{"compound": "Si0.5Ge0.5(100) surface with OH bound to the Si atom and H to the Ge atom of each dimer, on alternating sides of the row", "system": "surface Ge atom (bonded to H and 2 Ge, and to C of the adsorbate; 1.5 Å below the adsorbate-free surface's top heavy atom) beside reacted hexafluorobutadiene (inserted into a surface Ge-Si bond), adsorbed at a surface density of 0.82 × 10¹⁴ per cm²", "method": "r2SCAN+rVV10", "remark": "one random arrangement of the alloy; other products may be lower", "Ge-H bond distance [Å]": 1.54, "length of the shortest germanium–germanium bond [Å]": 2.42, "longest Ge-Ge bond distance [Å]": 2.44, "interatomic distance of the Ge-C bond (substrate to adsorbate) [Å]": 2.06}